Simulation summary

Q: What does PBEsol give for Ga₂AlBP₄ in P3m1 (biaxial ε∥ = +1.5%, (101̄0) plane)?
A: The lowest optical phonon at the zone centre (negative if imaginary) is 68.97 cm⁻¹.

Q: What does PBEsol give for CdIn2HfO6 in R3?
A: The bulk modulus is 161 GPa.